Simulation summary

VASP (PBEsol, Makov-Payne) predicts that threefold F beside Si in polar HfO2 at Δμ(O) = −4.5 eV (remark: Fermi level 2 eV below the conduction edge) has a formation energy of -0.265 eV.
HSE06 predicts that Al2O2Te (Cmmm) has a calculated least direct gap of 1.39 eV.